Simulation summary

When BP (cubic, F-43m) is measured, the formation enthalpy is -27.6 kcal/mol, or -0.598 eV/atom (298 K). At the TM level, boron monophosphide (#194) shows a heat of formation of 0.70 eV atom⁻¹.
According to MS2, Br3 Cl1 K1 Pd1 Rb1 (#6) (remark: doubtful: it includes the strain energy of another functional's geometry) has a heat of formation of -1.36 eV atom⁻¹.
According to PET-OMat-S+D3(BJ) (machine-learned potential), ordered HgGeP1.5Sb0.5 (#5) has a heat of formation of 0.10 eV atom⁻¹.
According to GGA-PBEsol, Hf3 O12 Sn1 Zn4 (#2) has a heat of formation of -2.34 eV atom⁻¹.
According to LDA, In3YSb2Se6 (Cm) (remark: doubtful: it includes the strain energy of another functional's geometry) has a heat of formation of -0.55 eV atom⁻¹.
According to PET-OMAD-S (machine-learned potential), As1 Ga3 In1 N1 P2 (#25) has a heat of formation of -0.27 eV atom⁻¹.
At the vdW-DF2 level, Mo2Ge (P4/nmm) shows a heat of formation of 0.20 eV atom⁻¹.
At the MACE-MPA-0 (machine-learned potential) level, copper(II) niobate (#2) (remark: not the ground state) shows a heat of formation of -2.23 eV atom⁻¹.
At the GGA-PBEsol level, MoFe2ScN (P4/mmm) shows a heat of formation of -0.28 eV atom⁻¹.
According to HSE, Ag5 Cu1 (#164) has a heat of formation of 0.04 eV atom⁻¹.
According to LDA, tungsten digermanide (#139) has a heat of formation of -0.04 eV atom⁻¹.
At the AM05 level, RhAg2Zn4 (I4/mmm) (remark: doubtful: it includes the strain energy of another functional's geometry) shows a heat of formation of -0.08 eV atom⁻¹.